Compound	System	Theory	Remark	Difference in vacancy-mediated diffusion activation energy from Ni self-diffusion, taken as barrier difference less vacancy binding energy [eV]
Pt atom occupying an Ni site in amorphous Ni60Nb40	mean over sites	RPBE on r²SCAN geometries	the same calculation in r2SCAN missed its lab check; a learned potential made the glass; only 2 sites gave a value; sites were chosen for an easy hop of the host's atom	-0.15